Mg2Hf3Zr2 (Cmmm) by r²SCAN => colour CIELAB (L*) 83, colour CIELAB (a*) 1, colour CIELAB (b*) 4, colour CIELAB (C*) 4
Cu2TiSe3 (C2/m) by r²SCAN => bulk modulus 56 GPa